With rVV10, we obtain for tetragonal Fe4MnV5 (space group P4/mmm, tetragonal) a density of states within about 0.2 eV of the Fermi energy of 1.175 states/eV per atom, a Voigt–Reuss–Hill shear modulus of 75.84 GPa, a VRH Young's modulus of 203.6 GPa, a C11 of 313.3 GPa, a C12 of 164.0 GPa and a C13 of 172.1 GPa.

With PBEsol, we obtain for tetragonal GaNi2Cr (space group P4/mmm, tetragonal) an incompressibility of 177 GPa.